Simulation summary

nickel grain-boundary diffusion along the CSL Σ5 (310)[001] symmetric tilt boundary in face-centred cubic copper
functional: PBEsol
remark: the same calculation in r2SCAN missed its lab check
Em of the substitutional Ni–Cu vacancy pair along [001]: 0.78 eV
Em of the substitutional Ni–Cu vacancy pair along [1-30]: 0.89 eV
Em(Ni_i) along [001], interstitial or interstitialcy: 0.46 eV
Em(Ni_i) along [1-30], interstitial or interstitialcy: 0.91 eV